According to GGA-PBEsol, monoclinic yttrium orthoniobate has an E_form of -3.30 eV per atom.
According to r²SCAN, Fr3KBrCl3 (space group Amm2) has an E_form of -2.12 eV per atom.